Calculated properties

At the r2SCAN+rVV10 level, TlSn<sub>2</sub>Br<sub>5</sub> in I4/mcm, #140 (remark: or more) shows an electron mass in the heaviest direction of 50 mₑ. At the r2SCAN+rVV10 level, Bi<sub>2</sub>HfO<sub>4</sub>S in P2<sub>1</sub>/c, #14 (remark: or more) shows an electron mass in the heaviest direction of 50 mₑ and a hole mass in the heaviest direction of 50 mₑ.